Simulation summary

When the reaction O-H* + MoO2Cl2 → O-MoO2Cl* + HCl at a full inhibitor layer of bis(dimethylamino)dimethylsilane (bound by SiMe2(NMe2)2 + H* → SiC4H12N* + C2H7N; 2.1 per nm²), less one molecule per cell, on a-SiO2 (4.1 OH/nm²) (at a gas pressure of 10 Pa, in a 1.45 nm² simulation cell) is calculated with transition-state theory on r2SCAN+rVV10 (remark: not checked against measurements; one patch of a glass that a learned potential made; the reference layer relaxed to a lower form; the slab has a lower form; with estimated vibrations), the Arrhenius activation energy of desorption of the gaseous product (400 °C) is 0.35 eV, the log10 of the prefactor of desorption of the gaseous product in s⁻¹ (400 °C) is 15.7 and the log10 of the rate constant of desorption of the gaseous product in s⁻¹ (400 °C) is 13.1.

When the reaction CoCp(CO)2 → Co(C5H5)(CO)* + CO (CoCp(CO)2 = dicarbonyl(cyclopentadienyl)cobalt) on non-crystalline Si3N4 with 4.3 surface NH2 and 4.3 surface NH per square nanometer (at a gas pressure of 10 Pa, in a 1.16 nm² simulation cell) is calculated with transition-state theory on r2SCAN+rVV10 (remark: not checked against measurements; its edge-sharing tetrahedra may be unusually reactive; one patch of a glass that a learned potential made; the slab has a lower form; with estimated vibrations), the Arrhenius activation energy of desorption of the gaseous product (250 °C) is 0.21 eV, the log10 of the prefactor of desorption of the gaseous product in s⁻¹ (250 °C) is 14.9 and the log10 of the rate constant of desorption of the gaseous product in s⁻¹ (250 °C) is 12.9.

We ran transition-state theory on HSE06-D3(BJ)//r2SCAN+rVV10 on the reaction O-H* + AlMe3 → O-AlMe2* + CH4 (AlMe3 = trimethylaluminium) on a-HfO2 (6.7 OH/nm²) (at a gas pressure of 10 Pa, in a 1.19 nm² simulation cell) (remark: not checked against measurements; one patch of a glass that a learned potential made) and found that its Arrhenius activation energy of desorption of the gaseous product (250 °C) is 0.16 eV and its log10 of the rate constant of desorption of the gaseous product in s⁻¹ (250 °C) is 11.2.

We ran transition-state theory on ωB97M-V//r2SCAN+rVV10 on the reaction C3H7Cl2Si* + H2 → C3H8Cl2Si + H* at a full inhibitor layer of trichloro(propyl)silane (bound by Si(nPr)Cl3 + H* → SiC3H7Cl2* + HCl; 2.7 per nm²) on a-Al2O3 (7.2 OH/nm²) (at a gas pressure of 10 Pa, in a 1.11 nm² simulation cell) (remark: r2SCAN+rVV10 missed its lab check on layers' densities and losses; one patch of a glass that a learned potential made; other bonds change too; the slab has a lower form) and found that its Arrhenius activation energy of desorption of the gaseous product (250 °C) is 0.92 eV and its log10 of the rate constant of desorption of the gaseous product in s⁻¹ (250 °C) is 9.5.